Calculated properties

We ran PBE on In2GaSb3 (Cm) and found that its average of the 4 shortest interatomic distances from the Sb site is 2.815 Å.